First-principles data

r²SCAN ΔSCF on r²SCAN+rVV10 geometries run on hydroxylated monoclinic ZrO2(-111) surface (4.5 bridging OH/nm²), Cl atom (bonded to Hf, and to Zr of the surface; accepting an H bond from O; one of 2 alike) of intact adsorbed HfCp2Cl2, adsorbed at a surface density of 0.75 × 10¹⁴ per cm² (remark: not checked against measurements; partly dissociated, with a bond stretched by over 18%; at best metastable, as a reacted form is lower; a bond of the surface opens) finished: core-level Cl 2p3/2 binding-energy shift (relative to Cl bonded to Hf in gaseous HfCp2Cl2) = -0.74 eV, initial-state part of the Cl 2p3/2 shift (relative to Cl bonded to Hf in gaseous HfCp2Cl2) = 0.47 eV, final-state (screening) part of the Cl 2p3/2 shift (relative to Cl bonded to Hf in gaseous HfCp2Cl2) = -1.21 eV
PBEsol ΔSCF on r²SCAN+rVV10 geometries run on hydroxylated monoclinic HfO2(-111), with 2.3 terminal OH and 2.3 bridging OH per nm², Cl atom (bonded to Hf; accepting an H bond from O) of intact adsorbed HfCp2Cl2, coverage 0.76 per nm² (remark: not checked against measurements) finished: core-level Cl 2p3/2 binding-energy shift (relative to Cl bonded to Hf in gaseous HfCp2Cl2) = -0.94 eV
r²SCAN ΔSCF on r²SCAN+rVV10 geometries run on bare, unpassivated (110) RuAl, Cl atom (in Cl4Ta; bonded to Ta; one of 2 alike) of reacted TaCl5 (split into Cl4Ta (on Al and Ru) and Cl (on Al and Ru)), adsorbed at a surface density of 1.00 × 10¹⁴ per cm² (remark: not checked against measurements; other products may be lower) finished: ΔE_B(Cl 2p3/2) + Φ(adsorbate-free surface), relative to the average over 5 Cl bonded to Ta in gaseous TaCl5 = -2.62 eV, initial-state part of the Cl 2p3/2 shift (relative to Cl bonded to Ta in gaseous TaCl5, a mean over 5 such atoms, after adding the adsorbate-free surface's work function) = -0.61 eV, final-state (screening) part of the Cl 2p3/2 shift (relative to Cl bonded to Ta in gaseous TaCl5, a mean over 5 such atoms, after adding the adsorbate-free surface's work function) = -2.01 eV
HSE06 ΔSCF on r²SCAN+rVV10 geometries run on bare TiO2 rutile (110) surface, Cl atom (in Cl3Ti; bonded to Ti, and to Ti of the surface; one of 2 alike) of the adsorbed product of the step TiCl4 → TiCl3* + Cl*, adsorbed at a surface density of 0.87 × 10¹⁴ per cm² (remark: not checked against measurements; the product may have lower forms) finished: Cl 2p3/2 binding energy minus that of Cl bonded to Ti in gaseous TiCl4 = -1.88 eV
HSE06 ΔSCF on r²SCAN+rVV10 geometries run on bare, unpassivated (110) In0.5Ga0.5As, Cl atom (bonded to Cl, and to Ga of the surface) of intact adsorbed Cl2, adsorbed at a surface density of 0.69 × 10¹⁴ per cm² (remark: not checked against measurements; the alloy is an ordered stand-in; at best metastable, as a reacted form is lower; less sure, as electrons probably drifted into a level that the hole pulls down) finished: Cl 2p3/2 core-level shift (CLS) from Cl bonded to Cl in the free Cl2 molecule = -3.99 eV
HSE06 ΔSCF on r²SCAN+rVV10 geometries run on Si0.5Ge0.5(100), with OH on each dimer's Si and H on its Ge, on alternate sides of the row, Cl atom (in Cl5Si2; bonded to Si; one of 5 alike) of the adsorbed product of the step O-H* + Si2Cl6 → O-Si(SiCl3)Cl2* + HCl (SiCl3 = trichlorosilyl), coverage 0.82 per nm² (remark: not checked against measurements; one random arrangement of the alloy; the product may have lower forms) finished: Cl 2p3/2 binding energy minus that of Cl bonded to Si in gaseous Si2Cl6 = -1.57 eV
r²SCAN ΔSCF on r²SCAN+rVV10 geometries run on bare (111)-oriented palladium surface, Cl atom (in Cl3Ti; bonded to Ti, and to Pd of the surface; one of 3 alike) of the adsorbed product of the step TiCl4 → TiCl3* + Cl*, adsorbed at a surface density of 0.95 × 10¹⁴ per cm² (remark: not checked against measurements; the product may have lower forms) finished: ΔBE(Cl 2p3/2) vs. Cl bonded to Ti in TiCl4(g) (adsorbate-free surface work function Φ added) = -2.61 eV, Cl 2p3/2 BE shift, initial-state part (adsorbate-free surface WF added, reference: Cl bonded to Ti in gas-phase TiCl4) = -0.07 eV, electronic relaxation part of the work-function-corrected chlorine 2p3/2 XPS shift vs. Cl attached to Ti in TiCl4 vapour (Φ of the adsorbate-free surface added) = -2.54 eV
PBEsol ΔSCF on r²SCAN+rVV10 geometries run on wurtzite (B4) ZnO with a bare (10-10) surface, Cl atom (in ClMoO2; bonded to Mo, and to Zn of the surface) of reacted MoO2Cl2 (split into ClMoO2 (on O and Zn) and Cl (on Zn)), adsorbed at a surface density of 0.75 × 10¹⁴ per cm² (remark: not checked against measurements; other products may be lower) finished: Cl 2p3/2 binding energy minus that of Cl bonded to Mo in gaseous MoO2Cl2 = -2.70 eV
r²SCAN ΔSCF on r²SCAN+rVV10 geometries run on adsorbate-free (111) surface of CoSi2 with Si/Co/Si as its top three atomic layers, Cl atom (in Cl2MoO; bonded to Mo, and to Si of the surface) of reacted MoOCl4 (split into Cl2MoO (on Co and Si), Cl (on Si) and Cl (on Co and Si)), adsorbed at a surface density of 0.91 × 10¹⁴ per cm² (remark: not checked against measurements; other products may be lower) finished: ΔBE(Cl 2p3/2) vs. Cl bonded to Mo in MoOCl4(g) (adsorbate-free surface work function Φ added) = -2.09 eV, Cl 2p3/2 BE shift, initial-state part (adsorbate-free surface WF added, reference: Cl bonded to Mo in gas-phase MoOCl4) = 0.06 eV, electronic relaxation part of the work-function-corrected chlorine 2p3/2 XPS shift vs. Cl attached to Mo in MoOCl4 vapour (Φ of the adsorbate-free surface added) = -2.15 eV
r²SCAN ΔSCF on r²SCAN+rVV10 geometries run on F-capped Si(111) with F bonded 1:1 to the top-layer Si atoms, Cl atom (bonded to Si of the surface) of reacted ZrCl4 (split into Cl3FZr (with F from the slab, on F) and Cl (on Si)), adsorbed at a surface density of 0.87 × 10¹⁴ per cm² (remark: not checked against measurements; an idealized termination; other products may be lower) finished: Cl 2p3/2 binding energy minus that of Cl bonded to Zr in gaseous ZrCl4 = -0.59 eV, ΔBE_initial(Cl 2p3/2) vs. Cl bonded to Zr in ZrCl4(g) = 1.11 eV, Cl 2p3/2 core-level shift minus its initial-state part, relative to Cl bonded to Zr in gas-phase ZrCl4 = -1.70 eV
r²SCAN ΔSCF on r²SCAN+rVV10 geometries run on non-passivated (11-20) surface of 4H-SiC, Cl atom (bonded to Si, and to Si of the surface) of intact adsorbed SiMe3Cl, adsorbed at a surface density of 0.93 × 10¹⁴ per cm² (remark: not checked against measurements; at best metastable, as a reacted form is lower) finished: Cl 2p3/2 binding energy minus that of Cl bonded to Si in gaseous SiMe3Cl = 0.49 eV, initial-state part of the Cl 2p3/2 shift (relative to Cl bonded to Si in gaseous SiMe3Cl) = 2.45 eV, final-state (screening) part of the Cl 2p3/2 shift (relative to Cl bonded to Si in gaseous SiMe3Cl) = -1.96 eV
PBEsol ΔSCF on r²SCAN+rVV10 geometries run on Ru(0001) surface with a 1/4 ML p(2×2) oxygen adlayer in hcp hollow sites, Cl atom (bonded to Nb, and to Ru of the surface; one of 2 alike) of intact adsorbed NbCl5, adsorbed at a surface density of 0.99 × 10¹⁴ per cm² (remark: not checked against measurements) finished: ΔE_B(Cl 2p3/2) + Φ(adsorbate-free surface), relative to the average over 5 Cl bonded to Nb in gaseous NbCl5 = -1.93 eV